Crystal; Symmetry; Theory; HSE06 refractive index; HSE06 birefringence
NaSnP; No. 186; HSE06, on the structure from r2SCAN+rVV10, of the electrons alone, at long wavelengths; 2.998; 0.598